DFT results

Cd2InVO6 (C2/m); DFT-LDA (remark: doubtful: it includes the strain energy of another functional's geometry); E_f -1.77 eV per atom
hexagonal V₃In₉Si (P6₃/mmc); DFT (PBE); E_f 0.07 eV per atom
trigonal NiCu (P3̄m1); DFT (PBE) (remark: doubtful: it includes the strain energy of another functional's geometry); E_f 0.05 eV per atom
BaPtPb (P-6m2); DFT (PBEsol); E_f -0.53 eV per atom
orthorhombic Ti₅Nb (Pmm2); DFT (PBE) (remark: doubtful: it includes the strain energy of another functional's geometry); E_f 0.04 eV per atom
HgMgSe2 (P3m1); PET-OMat-S (machine-learned potential); E_f -0.71 eV per atom
TiPtSe4 (P2/m); rev-vdW-DF2; E_f -0.68 eV per atom
monoclinic CoNi₄Si₁₀ (C2/m); DFT (PBE); E_f -0.39 eV per atom
orthorhombic ordered Hf₀.₂₅Zr₀.₇₅S₂ (Pmm2); SevenNet-l3i5 (machine-learned potential); E_f -1.33 eV per atom
orthorhombic LaPt₂GeSi (Pmm2); BLYP (remark: doubtful: it includes the strain energy of another functional's geometry); E_f -0.88 eV per atom
TiBiO3 (Pm-3m); r2SCAN meta-GGA; E_f -2.12 eV per atom
monoclinic Ca₂CdZnO₄ (Cm); DFT (PBE); E_f -2.01 eV per atom